{"formula": "rutile GeO2", "case": "Ge-site Ru (Ru_Ge), 1 out of 8", "xc": "HSE", "unit cell dimension a [Å]": 4.419, "c lattice constant [Å]": 2.897, "average of the 6 shortest interatomic distances from the doping site [Å]": 1.951, "relative change in volume per atom [%]": 1.716}
{"formula": "CdSiP2", "sg": "I-42d", "experimental value": "a = 5.678, c = 10.431 Å (chalcopyrite, 298 K)", "xc": "HSE", "unit cell dimension a [Å]": 5.694, "c lattice constant [Å]": 10.49}
{"formula": "Rh8Co", "sg": "I4/mmm", "xc": "GGA-PBEsol", "remark": "not the ground state", "unit cell dimension a [Å]": 7.956, "c lattice constant [Å]": 3.750, "D_calc [g/cm^3]": 12.34, "mean nearest-neighbour distance [Å]": 2.629, "min. internuclear distance [Å]": 2.619}
{"formula": "ErAgW2O8", "sg": "C2/m", "case": "W-site Mo (Mo_W) (4-fold site), 1 out of 4", "xc": "GGA-PBEsol", "unit cell dimension a [Å]": 9.806, "unit cell dimension b [Å]": 10.66, "c lattice constant [Å]": 7.153, "average of the 4 shortest interatomic distances from the doping site [Å]": 1.819, "relative change in volume per atom [%]": -0.257}
{"formula": "WSTe", "sg": "R3m", "xc": "HSE06+D3", "unit cell dimension a [Å]": 3.313, "c lattice constant [Å]": 40.43, "D_calc [g/cm^3]": 8.903, "mean nearest-neighbour distance [Å]": 2.506, "average interlayer spacing [Å]": 6.739}
{"formula": "TiPt7", "sg": "C2/m", "case": "Ti-site Mg (Mg_Ti), 1 out of 4", "xc": "r²SCAN", "unit cell dimension a [Å]": 5.544, "unit cell dimension b [Å]": 5.542, "c lattice constant [Å]": 8.375, "average of the 12 shortest interatomic distances from the doping site [Å]": 2.767, "relative change in volume per atom [%]": -0.022}
{"formula": "SnPtS3Se", "sg": "Cm", "case": "Pt-site Bi (Bi_Pt), 1 out of 6", "xc": "r2SCAN+D3(BJ)", "unit cell dimension a [Å]": 13.23, "unit cell dimension b [Å]": 3.663, "c lattice constant [Å]": 6.332, "average of the 6 shortest interatomic distances from the doping site [Å]": 2.739, "relative change in volume per atom [%]": 2.118}
{"formula": "chalcopyrite AgGaTe2", "case": "Ag-site Rh (Rh_Ag), 1 out of 8", "xc": "r²SCAN", "unit cell dimension a [Å]": 6.326, "c lattice constant [Å]": 12.11, "average of the 4 shortest interatomic distances from the doping site [Å]": 2.603, "relative change in volume per atom [%]": -1.182}